First-principles data

[r2SCAN] a-InGaZnO4 (low density, 5.24 g/cc), In atom (bonded to 5 O; to 6 O without the defect; 2.31 Å from the defect) at an O vacancy (charge +2; the missing O was bonded to 2 In, 1 Ga and 1 Zn; nearest metals Zn at 1.9 Å, Ga at 2.0 Å, In at 2.3 Å, In at 3.1 Å and In at 3.6 Å) (remark: not checked against measurements; a learned potential made the glass; includes a lasting rearrangement of the glass; without the cell's charged background, about 0.2 eV higher per unit of positive charge; with the core hole its sign may differ): initial-state In 1s binding-energy shift (relative to its element's mean in the defect-free film) = 0.43 eV, initial-state In 1s binding-energy shift (relative to the same atom without the defect) = 0.01 eV